hybrid DFT (HSE06) predicts that TlBiTe$_{2}$ (space group #166) has a calculated electronic band gap of 0.68 eV.
DD-r²SCANH with spin-orbit coupling gives chalcopyrite ZnGeAs2 (space group I-42d) a calculated electronic band gap of 0.82 eV. In experiments on it, the band gap is 1.15 eV (chalcopyrite, 300 K).
r²SCAN+rVV10 gives antiperovskite Nd$_{3}$InN (space group #221) (remark: 4f levels left out) a calculated electronic band gap of 0.00 eV.
hybrid DFT (HSE06) gives TlLaS$_{2}$ (space group #166) a calculated electronic band gap of 2.61 eV.
DFT (r2SCAN) gives Hf$_{2}$CBi (space group #194) a calculated electronic band gap of 0.00 eV.
hybrid DFT (HSE06) gives Cs2CuMoCl6 (space group Fm-3m) a calculated electronic band gap of 2.69 eV.
DFT (r2SCAN) gives Tl$_{4}$SiO$_{4}$ (space group #82) a calculated electronic band gap of 2.53 eV.
DFT-PBE gives Ti$_{4}$Mo$_{3}$Zn (space group #229) a calculated electronic band gap of 0.00 eV.
hybrid DFT (HSE06) gives InSnSbO$_{6}$ (space group #8) a calculated electronic band gap of 2.71 eV.
hybrid DFT (HSE06) gives Li2BeZnAs2 (space group P-4m2) a calculated electronic band gap of 1.59 eV.
hybrid DFT (HSE06) gives KLuZnPo$_{3}$ (space group #63) a calculated electronic band gap of 1.50 eV.
hybrid DFT (HSE06) gives Cs$_{4}$BeSb$_{2}$ (space group #166) a calculated electronic band gap of 1.73 eV.
hybrid DFT (HSE06) predicts that TlF (space group #57) has a calculated electronic band gap of 3.58 eV.
DFT (r2SCAN) predicts that Y3CuGeO7 (space group P63) has a calculated electronic band gap of 2.50 eV.
hybrid DFT (HSE06) gives (HF)$_{3}$(NF$_{3}$) (space group #148) a calculated electronic band gap of 9.20 eV.
hybrid DFT (HSE06) gives ordered Mg$_{0.5}$Zn$_{0.5}$Te (space group #115) a calculated electronic band gap of 2.55 eV.